{"formula": "Ge2BiSb3Se8", "sg": "Pm", "xc": "HSE06", "calculated band gap [eV]": 0.00}
{"formula": "Zr2InYN4", "sg": "Cmmm", "xc": "WC", "density of states within about 0.2 eV of the Fermi level [states/eV per atom]": 0.234}
{"formula": "Hf2TiSe3Te3", "case": "sheet, +1.5% biaxial strain in its plane", "xc": "PBEsol", "work function [eV]": 4.99}
{"formula": "SnHg2S3", "sg": "P-3m1", "case": "on the lattice of Cd2SnS3", "xc": "HSE06", "calculated band gap [eV]": 0.00}
{"formula": "Ru11Nb", "sg": "R32", "xc": "GFN1-xTB (tight binding)", "bulk modulus [GPa]": 210}
{"formula": "ordered Na0.5Li0.5Ta0.5Nb0.5O3", "sg": "R3", "case": "+1% biaxial strain in the (10-10) plane", "xc": "LDA", "calculated smallest direct gap [eV]": 3.121}
{"formula": "ordered In0.5Ga0.5Sb", "sg": "P3m1", "case": "-3% uniaxial strain along [11-20]", "xc": "PBE", "volume [Å³/atom]": 33.0}
{"formula": "SbVCl4I4", "sg": "Pmmm", "case": "+1.5% shear strain between [100] and [001]", "xc": "LDA", "net magnetic moment [μB/atom]": 0.07}
{"formula": "Hg5Se2Te3", "sg": "Cm", "xc": "SevenNet-0 (machine-learned potential)", "formation energy [eV/atom]": -0.19}
{"formula": "ordered MgS0.1Se0.8Te0.1", "sg": "Cm", "xc": "PBEsol", "density [g/cm³]": 3.254, "mean distance to the nearest neighbour [Å]": 2.554, "lattice constant a [Å]": 29.94, "lattice constant b [Å]": 4.216, "lattice constant c [Å]": 8.448, "β of the conventional cell [°]": 98.11}
{"formula": "spinel cobalt rhodite", "case": "+2% biaxial strain in the (001) plane", "xc": "MACE-MPA-0 (machine-learned potential)", "volume [Å³/atom]": 11.5}
{"formula": "CaNa2OF2", "sg": "P4/mmm", "case": "+0.5% uniaxial strain along [001]", "xc": "revPBE+D3(BJ)", "volume [Å³/atom]": 17.0}
{"formula": "ordered InSe0.5S0.5", "sg": "P6_3mc", "xc": "PET-OMat-S+D3(BJ) (machine-learned potential)", "shear modulus (Hill average) [GPa]": 15.35, "Young's modulus (Hill average) [GPa]": 39.78, "elastic constant C11 [GPa]": 71.83, "elastic constant C12 [GPa]": 28.56, "elastic constant C13 [GPa]": 16.94, "elastic constant C33 [GPa]": 40.23}
{"formula": "In3GaO6", "sg": "R3", "case": "-2.4% biaxial strain in the (0001) plane, other dimensions held", "xc": "MACE-MPA-0 (machine-learned potential)", "energy relative to the unstrained cell [meV/atom]": 19.29, "mean in-plane stress, positive in tension [GPa]": -11.08}
{"formula": "MoVNbO8", "sg": "Cm", "case": "+2% uniaxial strain along [001], other dimensions held", "xc": "r²SCAN", "hole mass (harmonic mean over directions) [m_e]": 2.147, "energy relative to the unstrained cell [meV/atom]": 1.738, "uniaxial stress, positive in tension [GPa]": 2.393}
{"formula": "Sr2HfSnO6", "sg": "I4/m", "xc": "PBEsol", "remark": "doubtful", "hole mass (harmonic mean over directions) [m_e]": 2.077}